Relaxed structures from a DFT study of Na on Ga's site at the perfect basal screw dislocation in GaN (P63mc)

They can include metastable forms and reference structures, such as a clean host or a free molecule. Learned potentials proposed many of the starting structures, and made any amorphous part.

The defect in the dipole's cell (Ga287N288Na, charge -1, net moment 1 μB), relaxed in r2SCAN:
576
Lattice="16.6421 -15.5336 1.5917 16.5744 15.5336 -1.592 0 0 12.7345" pbc="T T T"
N 23.269 7.445 -0.706
Ga 10.367 8.071 -0.613
N 12.209 7.443 -0.469
Ga 21.433 8.088 -0.532
N 21.435 10.045 -0.503
Ga 12.213 10.661 -0.472
N 21.435 4.869 -0.435
Ga 12.22 5.495 -0.418
N 17.736 7.457 -0.417
Ga 15.897 8.089 -0.401
N 15.899 10.039 -0.396
Ga 17.738 10.678 -0.398
N 15.903 4.866 -0.321
Ga 17.742 5.504 -0.341
N 17.735 12.629 -0.319
Ga 15.896 13.264 -0.287
N 12.202 2.262 -0.189
N 17.727 2.28 -0.159
Ga 15.897 2.916 -0.16
N 15.918 -0.316 0.133
Ga 17.749 0.334 0.106
N 21.47 -0.327 0.179
Ga 12.239 0.317 0.175
N 3.861 2.272 0.211
Ga 29.746 2.912 0.204
N 17.765 -2.903 0.321
Ga 15.931 -2.265 0.293
Ga 23.299 0.309 0.317
N 12.245 -2.917 0.383
Ga 21.475 -2.276 0.414
N 10.428 -0.324 0.373
N 26.034 2.238 0.379
Ga 10.413 -2.268 0.526
N 10.405 -5.497 0.645
Ga 7.608 2.901 0.564
N 7.611 4.849 0.617
Ga 26.052 5.484 0.615
Ga 23.31 -4.863 0.682
N 23.299 -2.926 0.688
Ga 6.7 -4.85 0.927
N 24.222 4.843 0.944
Ga 24.203 8.084 0.864
N 27.021 -5.52 0.968
N 6.689 -2.894 0.959
Ga 24.228 2.885 0.959
Ga 9.442 5.484 0.97
N 9.431 7.433 0.964
Ga 27.036 -2.287 1.102
N 20.501 7.459 1.073
Ga 13.134 8.083 1.131
N 13.139 10.03 1.127
Ga 20.504 10.677 1.106
N 28.871 -2.929 1.228
Ga 4.853 -2.273 1.172
N 9.391 2.246 1.242
N 13.145 4.858 1.198
Ga 20.506 5.504 1.156
N 14.974 7.452 1.191
Ga 18.662 8.091 1.167
N 18.663 10.044 1.184
Ga 14.975 10.673 1.199
N 27.094 -0.347 1.312
Ga 6.643 0.349 1.317
N 20.477 2.273 1.343
N 18.665 4.873 1.257
Ga 14.981 5.501 1.257
N 14.978 12.622 1.291
Ga 18.657 13.266 1.281
N 4.837 -0.321 1.392
N 14.966 2.272 1.448
Ga 13.135 2.911 1.392
Ga 18.656 2.92 1.407
N 32.541 -0.319 1.473
Ga 1.151 0.327 1.489
Ga 28.878 0.317 1.455
N 15.008 -13.263 1.732
N 18.69 -0.313 1.716
Ga 14.996 0.324 1.703
Ga 20.523 0.336 1.714
Ga 18.68 -12.613 1.756
N 13.17 -0.322 1.782
N 28.828 2.266 1.792
Ga 4.794 2.924 1.843
N 18.698 -10.664 1.914
Ga 15.016 -10.03 1.921
N 15.006 -2.908 1.901
Ga 13.17 -2.271 1.948
Ga 18.697 -2.263 1.9
N 13.182 -10.672 1.985
Ga 20.534 -10.022 2.003
N 15.01 -8.08 1.991
Ga 18.696 -7.437 2.01
N 18.699 -5.489 1.998
Ga 15.011 -4.857 1.989
N 20.532 -2.901 2.013
Ga 9.443 0.318 1.955
N 6.588 2.24 2.027
Ga 26.993 2.905 1.957
N 20.534 -8.077 2.101
Ga 13.169 -7.447 2.056
N 13.172 -5.498 2.069
Ga 20.541 -4.85 2.075
N 24.318 -0.326 2.123
N 9.466 -8.091 2.224
Ga 9.472 -4.856 2.249
N 9.462 -2.905 2.159
N 27 4.855 2.172
Ga 6.662 5.488 2.199
Ga 24.236 -7.454 2.316
N 24.246 -5.506 2.295
Ga 24.255 -2.26 2.279
N 7.635 -5.492 2.497
Ga 26.082 -4.867 2.541
Ga 7.639 -2.257 2.54
Ga 23.274 5.484 2.545
N 23.27 7.444 2.475
N 26.079 -2.923 2.648
N 10.386 4.848 2.601
Ga 10.364 8.08 2.57
Ga 21.432 8.088 2.649
N 23.202 2.241 2.701
N 12.205 7.447 2.715
N 21.436 10.044 2.68
Ga 12.207 10.668 2.711
N 3.92 -2.903 2.764
Ga 29.782 -2.274 2.846
N 7.686 -0.314 2.755
Ga 10.376 2.906 2.832
N 21.429 4.879 2.75
Ga 12.218 5.498 2.766
Ga 17.74 5.507 2.842
N 17.735 7.459 2.765
Ga 15.896 8.091 2.783
N 15.898 10.041 2.789
Ga 17.737 10.679 2.786
Ga 26.059 0.312 2.874
Ga 21.408 2.923 2.897
N 15.902 4.866 2.862
N 17.733 12.63 2.865
Ga 15.893 13.265 2.899
N 29.802 -0.326 3.031
Ga 3.901 0.338 3.034
N 12.201 2.262 2.994
N 17.722 2.277 3.022
Ga 15.893 2.915 3.024
N 2.077 -0.317 3.056
Ga 31.617 0.323 3.086
N 17.761 -13.26 3.327
Ga 15.929 -12.618 3.338
N 15.926 -0.316 3.309
Ga 17.759 0.33 3.279
N 21.443 -0.316 3.376
Ga 12.236 0.317 3.357
N 3.861 2.273 3.395
Ga 29.751 2.915 3.389
N 15.94 -10.668 3.5
Ga 17.775 -10.025 3.512
N 17.767 -2.902 3.501
Ga 15.931 -2.266 3.475
Ga 23.246 0.36 3.503
N 26.012 2.252 3.544
N 21.463 -10.66 3.596
Ga 12.254 -10.033 3.6
N 17.773 -8.076 3.594
Ga 15.933 -7.441 3.583
N 15.935 -5.492 3.583
Ga 17.775 -4.85 3.58
N 12.243 -2.917 3.566
Ga 21.464 -2.265 3.606
N 10.425 -0.324 3.555
N 12.242 -8.081 3.655
Ga 21.465 -7.44 3.707
N 21.47 -5.491 3.686
Ga 12.245 -4.864 3.665
Ga 10.412 -2.268 3.708
Ga 7.609 2.903 3.749
Ga 10.4 -7.449 3.8
N 10.405 -5.496 3.827
N 7.612 4.85 3.8
Ga 26.054 5.498 3.797
N 23.301 -8.095 3.885
Ga 23.309 -4.846 3.861
N 23.297 -2.896 3.855
Ga 24.203 8.092 4.044
N 27.012 -5.505 4.148
Ga 6.7 -4.848 4.11
N 6.689 -2.892 4.142
N 24.223 4.866 4.125
N 9.429 7.441 4.146
Ga 24.217 2.914 4.164
Ga 9.442 5.49 4.153
Ga 27.016 -2.267 4.279
Ga 20.498 5.513 4.343
N 20.498 7.465 4.255
Ga 13.131 8.087 4.314
N 13.133 10.036 4.309
Ga 20.503 10.679 4.288
N 28.852 -2.919 4.409
Ga 4.853 -2.272 4.355
N 9.391 2.247 4.426
N 13.143 4.86 4.381
N 18.659 4.876 4.439
Ga 14.979 5.503 4.44
N 14.971 7.454 4.374
Ga 18.659 8.094 4.35
N 18.663 10.046 4.367
Ga 14.97 10.676 4.382
N 27.038 -0.324 4.457
Ga 6.644 0.349 4.5
N 20.461 2.28 4.529
N 14.968 12.626 4.474
Ga 18.658 13.267 4.464
N 4.838 -0.32 4.576
Ga 28.845 0.32 4.626
N 14.962 2.272 4.629
Ga 13.132 2.913 4.575
Ga 18.642 2.923 4.593
N 32.538 -0.319 4.662
Ga 1.148 0.328 4.675
N 15.011 -13.262 4.917
Ga 18.68 -12.613 4.941
N 18.676 -0.314 4.897
Ga 14.992 0.323 4.88
Ga 20.501 0.345 4.915
N 13.168 -0.322 4.961
N 28.818 2.268 4.968
Ga 4.794 2.926 5.027
N 18.698 -10.664 5.098
Ga 15.018 -10.029 5.105
N 15.005 -2.909 5.081
Ga 13.17 -2.271 5.13
Ga 18.691 -2.263 5.087
Ga 9.444 0.318 5.14
Ga 26.986 2.915 5.13
N 13.185 -10.67 5.169
Ga 20.534 -10.022 5.186
N 15.011 -8.08 5.174
Ga 13.171 -7.445 5.239
Ga 18.696 -7.437 5.194
N 18.698 -5.49 5.181
Ga 15.011 -4.857 5.172
N 20.527 -2.899 5.195
N 6.589 2.24 5.211
N 20.534 -8.076 5.283
N 13.172 -5.496 5.252
Ga 20.539 -4.849 5.261
N 9.463 -2.902 5.342
N 24.284 -0.3 5.257
N 27.002 4.864 5.348
N 9.467 -8.081 5.407
Ga 9.473 -4.853 5.431
Ga 6.663 5.489 5.383
Ga 24.234 -7.446 5.499
N 24.24 -5.494 5.476
Ga 24.239 -2.239 5.459
N 7.636 -5.486 5.678
Ga 26.075 -4.853 5.723
Ga 7.64 -2.257 5.724
Ga 23.268 5.515 5.72
N 23.265 7.468 5.653
N 26.065 -2.906 5.827
N 10.386 4.849 5.784
Ga 10.361 8.087 5.752
Ga 21.428 8.098 5.832
N 3.921 -2.901 5.946
N 7.687 -0.313 5.939
N 23.198 2.274 5.856
N 21.427 4.892 5.932
N 12.203 7.45 5.898
N 17.734 7.461 5.949
N 21.434 10.052 5.863
Ga 12.202 10.672 5.895
Ga 29.768 -2.27 6.028
Ga 26.032 0.337 6.042
Ga 10.377 2.906 6.016
N 15.898 4.868 6.044
Ga 12.217 5.5 5.95
Ga 17.736 5.509 6.027
Ga 15.895 8.092 5.966
N 15.898 10.042 5.97
Ga 17.736 10.68 5.969
N 17.733 12.631 6.047
Ga 21.397 2.935 6.079
Ga 15.894 13.266 6.078
N 2.08 -0.317 6.238
N 29.77 -0.321 6.208
Ga 3.902 0.338 6.217
N 12.202 2.262 6.178
N 17.711 2.279 6.203
Ga 15.886 2.917 6.207
Ga 31.6 0.322 6.268
N 17.76 -13.26 6.512
Ga 15.928 -12.618 6.524
N 15.906 -0.318 6.485
Ga 12.239 0.317 6.541
Ga 17.736 0.33 6.456
N 21.435 -0.309 6.55
N 3.861 2.273 6.579
Ga 29.74 2.913 6.571
N 15.939 -10.669 6.685
Ga 17.774 -10.026 6.695
N 12.246 -2.915 6.75
N 17.76 -2.907 6.681
Ga 15.928 -2.266 6.657
N 10.428 -0.323 6.74
Ga 23.221 0.414 6.668
N 26.002 2.271 6.707
N 21.463 -10.659 6.779
Ga 12.256 -10.03 6.781
N 12.244 -8.078 6.838
N 17.771 -8.079 6.777
Ga 15.932 -7.442 6.767
N 15.932 -5.494 6.766
Ga 12.247 -4.862 6.849
Ga 17.772 -4.853 6.764
Ga 21.456 -2.259 6.794
Ga 21.466 -7.444 6.889
N 21.472 -5.499 6.864
Ga 10.413 -2.268 6.893
Ga 7.609 2.902 6.932
Ga 10.403 -7.44 6.983
N 10.406 -5.489 7.01
Ga 23.305 -4.838 7.044
N 23.293 -2.885 7.038
N 7.611 4.849 6.983
Ga 26.061 5.515 6.974
N 23.303 -8.093 7.068
Ga 24.202 8.087 7.232
N 27.006 -5.496 7.329
Ga 6.701 -4.848 7.295
N 6.69 -2.892 7.326
Ga 24.205 2.979 7.32
N 24.234 4.925 7.282
Ga 9.441 5.489 7.335
N 9.427 7.44 7.327
N 20.496 7.472 7.438
Ga 4.854 -2.272 7.539
Ga 27.001 -2.264 7.463
Ga 20.495 5.52 7.527
Ga 13.133 8.087 7.496
Ga 18.658 8.096 7.534
N 13.137 10.035 7.487
Ga 20.503 10.679 7.474
N 28.842 -2.914 7.593
N 26.997 -0.319 7.639
N 9.391 2.246 7.61
N 13.144 4.859 7.564
N 18.656 4.876 7.621
Ga 14.98 5.503 7.625
N 14.973 7.454 7.558
N 18.661 10.048 7.551
Ga 14.973 10.676 7.564
Ga 18.657 13.267 7.647
Ga 6.644 0.349 7.684
N 20.45 2.271 7.697
N 14.974 12.625 7.654
N 4.838 -0.321 7.759
N 32.538 -0.318 7.835
Ga 28.828 0.321 7.815
N 14.965 2.272 7.817
Ga 13.134 2.911 7.76
Ga 18.642 2.919 7.774
Ga 1.148 0.328 7.854
N 15.002 -13.263 8.1
Ga 18.68 -12.612 8.124
N 13.17 -0.322 8.148
N 18.633 -0.318 8.055
Ga 14.997 0.322 8.068
Ga 20.479 0.322 8.106
N 28.806 2.266 8.152
Ga 4.794 2.925 8.21
N 18.698 -10.663 8.282
Ga 15.015 -10.03 8.29
N 15.007 -2.908 8.267
Ga 13.172 -2.27 8.315
Ga 18.693 -2.261 8.264
N 24.377 -0.287 8.313
Ga 9.445 0.318 8.324
Ga 26.972 2.909 8.305
N 13.181 -10.672 8.353
Ga 20.535 -10.021 8.37
N 15.01 -8.08 8.359
Ga 13.17 -7.445 8.424
Ga 18.693 -7.442 8.377
N 13.172 -5.496 8.437
N 18.691 -5.499 8.365
Ga 15.011 -4.857 8.357
Ga 20.534 -4.865 8.436
N 20.513 -2.938 8.355
N 6.589 2.24 8.395
N 20.534 -8.075 8.467
N 9.463 -2.903 8.526
N 26.992 4.858 8.532
N 9.474 -8.067 8.588
Ga 9.473 -4.855 8.617
Ga 6.662 5.489 8.565
Ga 24.232 -7.442 8.682
N 24.236 -5.489 8.659
Ga 24.216 -2.233 8.662
N 23.268 7.451 8.843
N 7.635 -5.488 8.864
Ga 26.071 -4.849 8.91
Ga 7.64 -2.257 8.908
N 23.242 2.416 8.911
Ga 23.27 5.482 8.908
Ga 10.365 8.078 8.931
N 26.055 -2.897 9.017
N 10.386 4.849 8.966
Ga 21.432 8.088 9.019
N 21.434 10.046 9.048
N 3.92 -2.901 9.131
N 7.687 -0.314 9.123
N 21.417 4.899 9.111
Ga 12.219 5.497 9.133
N 12.207 7.446 9.08
N 17.736 7.459 9.134
Ga 15.897 8.09 9.15
Ga 12.21 10.668 9.076
Ga 29.776 -2.27 9.207
Ga 10.377 2.906 9.199
Ga 21.435 2.924 9.215
N 15.902 4.865 9.229
Ga 17.741 5.506 9.212
N 15.898 10.041 9.153
Ga 17.737 10.68 9.153
N 17.734 12.631 9.231
Ga 26.036 0.347 9.296
Ga 15.895 13.266 9.262
N 2.078 -0.316 9.42
N 29.79 -0.321 9.374
Ga 3.901 0.338 9.4
Ga 31.61 0.324 9.443
N 12.202 2.262 9.362
N 17.722 2.274 9.394
Ga 15.896 2.913 9.394
Ga 17.755 0.321 9.646
N 17.758 -13.26 9.694
Ga 15.925 -12.618 9.705
N 21.247 -0.399 9.683
N 15.917 -0.317 9.678
Ga 12.24 0.317 9.726
Ga 15.933 -2.266 9.843
N 3.86 2.273 9.762
Ga 29.738 2.913 9.754
N 15.938 -10.67 9.868
Ga 17.773 -10.027 9.88
Ga 17.775 -4.851 9.947
N 12.246 -2.916 9.934
N 17.768 -2.903 9.869
N 10.428 -0.324 9.924
N 26.017 2.256 9.912
N 21.463 -10.66 9.963
Ga 12.249 -10.034 9.967
N 12.242 -8.081 10.023
N 17.77 -8.08 9.963
Ga 15.932 -7.441 9.951
N 15.933 -5.492 9.951
Ga 12.246 -4.862 10.034
Ga 21.424 -2.253 9.957
Ga 21.466 -7.439 10.075
N 21.47 -5.492 10.053
Ga 10.413 -2.269 10.077
Ga 7.609 2.902 10.115
N 23.301 -8.095 10.249
Ga 10.402 -7.443 10.171
N 10.406 -5.491 10.197
Ga 23.304 -4.826 10.23
N 23.289 -2.868 10.239
Na 23.226 0.419 10.159
N 7.612 4.849 10.167
Ga 26.053 5.493 10.167
Ga 24.201 8.082 10.415
N 27.017 -5.51 10.501
Ga 6.7 -4.85 10.479
N 6.689 -2.893 10.51
Ga 24.208 2.911 10.452
N 24.225 4.871 10.496
Ga 9.442 5.488 10.519
N 9.431 7.438 10.511
N 20.499 7.463 10.627
Ga 4.853 -2.273 10.723
Ga 27.024 -2.266 10.652
N 13.145 4.857 10.747
Ga 20.504 5.507 10.711
N 14.974 7.452 10.741
Ga 13.134 8.083 10.68
Ga 18.662 8.092 10.719
N 13.138 10.03 10.672
N 18.662 10.045 10.735
Ga 14.974 10.674 10.748
Ga 20.504 10.677 10.657
N 28.863 -2.921 10.772
N 27.077 -0.327 10.816
N 9.391 2.246 10.793
N 18.663 4.872 10.808
Ga 14.982 5.501 10.808
N 14.979 12.623 10.839
Ga 18.657 13.266 10.831
N 4.838 -0.321 10.943
Ga 6.644 0.348 10.868
N 20.49 2.275 10.878
Ga 13.136 2.91 10.944
N 32.539 -0.318 11.018
Ga 1.149 0.327 11.038
Ga 28.868 0.321 10.99
N 14.967 2.271 11.001
Ga 18.666 2.915 10.954
Ga 20.5 0.32 11.235
N 15.001 -13.262 11.281
Ga 18.679 -12.613 11.307
N 13.172 -0.322 11.333
N 18.652 -0.312 11.285
Ga 15 0.322 11.254
N 28.819 2.266 11.34
Ga 4.794 2.925 11.394
N 13.179 -10.672 11.535
N 18.698 -10.664 11.466
Ga 15.014 -10.031 11.472
N 15.01 -8.081 11.543
N 18.694 -5.494 11.549
Ga 15.011 -4.857 11.541
N 15.008 -2.908 11.452
Ga 13.172 -2.271 11.499
Ga 18.695 -2.258 11.455
Ga 9.444 0.317 11.507
Ga 26.977 2.893 11.512
Ga 20.534 -10.022 11.553
Ga 13.169 -7.447 11.608
Ga 18.694 -7.44 11.561
N 13.172 -5.498 11.621
Ga 20.537 -4.855 11.628
N 20.522 -2.917 11.573
N 6.589 2.24 11.578
N 20.533 -8.077 11.65
N 9.462 -2.904 11.71
N 26.995 4.847 11.72
Ga 6.663 5.488 11.749
N 9.469 -8.084 11.774
N 24.245 -5.498 11.839
Ga 9.472 -4.856 11.801
Ga 24.234 -7.449 11.862
Ga 24.296 -2.287 11.874
N 24.497 -0.424 11.851
N 7.635 -5.492 12.048
Ga 26.095 -4.884 12.092
Ga 7.639 -2.258 12.091
Ga 23.276 5.483 12.099
N 26.121 -2.96 12.204
N 23.221 2.208 12.221
N 10.386 4.848 12.151
N 3.921 -2.903 12.314
N 7.686 -0.314 12.307
Ga 29.781 -2.274 12.393
Ga 10.377 2.905 12.382
Ga 21.427 2.903 12.432
Ga 26.123 0.273 12.483
N 2.078 -0.317 12.604
N 29.798 -0.325 12.569
Ga 3.901 0.338 12.584
Ga 31.616 0.322 12.632
N 17.758 -13.26 12.877
Ga 15.925 -12.618 12.887
N 15.938 -10.669 13.051
N 21.463 -10.66 13.146
Ga 17.774 -10.026 13.063
N 17.772 -8.078 13.146
Ga 15.933 -7.441 13.134
N 15.934 -5.493 13.135
Ga 17.774 -4.851 13.131
Ga 12.249 -10.038 13.151
N 12.241 -8.084 13.207
N 21.468 -5.5 13.238
Ga 12.245 -4.865 13.217
Ga 21.464 -7.445 13.258
N 23.303 -8.095 13.433
Ga 10.399 -7.451 13.354
